First-principles data

With r2SCAN+rVV10, we obtain for single-layer NbOCl2 with the NbOI2-type structure (at -2% strain along the halogen-bridged axis with the other axis held, uniform polarization reversal at fixed lattice, s is the path length over all atoms) (remark: not checked against measurements) a polar displacement of the metals along the metal-oxygen chain axis at s = 0.04 Å of 0.11 Å, a polar displacement of the metals along the metal-oxygen chain axis at s = 0.1 Å of 0.09 Å, a polar displacement of the metals along the metal-oxygen chain axis at s = 0.15 Å of 0.05 Å, a polar displacement of the metals along the metal-oxygen chain axis at s = 0.22 Å of 0.01 Å and a polar displacement of the metals along the metal-oxygen chain axis at s = 0.27 Å of 0.00 Å. With r2SCAN+rVV10, we obtain for an NbOI2-type monolayer of NbOBr2 (uniform polarization reversal at fixed lattice, s is the path length over all atoms) (remark: not checked against measurements) a polar displacement of the metals along the metal-oxygen chain axis at s = 0.04 Å of 0.10 Å, a polar displacement of the metals along the metal-oxygen chain axis at s = 0.08 Å of 0.08 Å, a polar displacement of the metals along the metal-oxygen chain axis at s = 0.13 Å of 0.05 Å, a polar displacement of the metals along the metal-oxygen chain axis at s = 0.2 Å of 0.01 Å and a polar displacement of the metals along the metal-oxygen chain axis at s = 0.25 Å of 0.00 Å.